Computed values

- SnCo2Mn (Fm-3m, cubic), +1.5% biaxial strain in the (111) plane: HSE06 calculated band-gap energy 0.00 eV
- CdGeBr4 (C2/m, monoclinic): LDA (remark: doubtful) directionally averaged hole effective mass (harmonic mean) 1.292 mₑ